Crystal & Space group & Case & Theory & Result \\
\hline
Cu$_3$PdO$_4$ & Cmmm & - & r²SCAN+U & maximum zone-center phonon frequency without the nonanalytic correction 651 cm⁻¹ \\
Rb2O2 & Immm & - & r²SCAN & bulk elastic modulus 30 GPa \\
Li$_2$AuSn & F$\bar{4}$3m & - & r²SCAN & elastic shear modulus 28 GPa; E 73 GPa \\
Mg$_5$Al$_{16}$O$_3$ & I4/mmm & - & r²SCAN & volume per atom 15.0 Å³/atom \\
MnFe$_4$Co$_5$ & P4/m & - & r²SCAN & volume per atom 11.5 Å³/atom \\
CsSnBi & Pnma & - & r²SCAN & volume per atom 48.2 Å³/atom \\
ReIr$_2$ & P6$_3$/mmc & - & r²SCAN+rVV10, with independent particles & film extinction coefficient at 365 nm 4.30; real part of the film's complex refractive index at 365 nm 3.28 \\
Hg$_2$PoSe & I$\bar{4}$2d & (103) surface & r²SCAN+rVV10 & surface energy γ 0.29 J/m2 \\